First-principles data

Sc4NiPt3Cu4Sn4 (space group P-43m), +3% biaxial strain in the (001) plane
functional: mBEEF
calculated band gap: 0.00 eV

Ti4AlCN2 (space group P-6m2)
functional: SCAN
density of states within about 0.2 eV of the Fermi level: 0.399 states/eV per atom

Sc4BiTeSeS (space group P2/m)
functional: r²SCAN
volume: 22.4 Å³/atom

Na2PtC6N6 (space group P-31m)
functional: PBEsol
elastic constant C33: 37.96 GPa
elastic constant C44: 16.47 GPa
Poisson's ratio (Hill average): 0.304
longitudinal speed of sound in a polycrystal: 3.535 km/s
transverse speed of sound in a polycrystal: 1.874 km/s
elastic Debye temperature: 242.1 K

CuAu-ordered CuInS2 (space group P-4m2), -0.5% uniaxial strain along [110]
functional: PBEsol
energy relative to the unstrained cell: 0.077 meV/atom
uniaxial stress, positive in tension: -0.202 GPa

Ag2HfSO6 (space group Fm-3m), at 7.5 GPa
functional: r²SCAN
mean electron effective mass: 0.34 m_e

Sc2LiGa2 (space group P4/mbm)
functional: r²SCAN
formation energy: -0.51 eV/atom

Ta7Mo (space group C2/m)
functional: EAM (force field)
remark: without LO-TO splitting
highest zone-center phonon frequency: 191 cm-1

In4Ga3AlAs8 (space group P-4m2)
functional: HSE06
calculated band gap: 0.86 eV

ilmenite-type CuVO3 (space group R-3)
functional: HSE06
calculated smallest direct gap: 1.803 eV
median energy of the optical transitions: 3.423 eV

SrSbAsO6 (space group P312)
functional: LDA
calculated smallest direct gap: 3.318 eV

Hf3S4Se2, free-standing 2D crystal
functional: HSE06@PBE
calculated smallest direct gap: 1.732 eV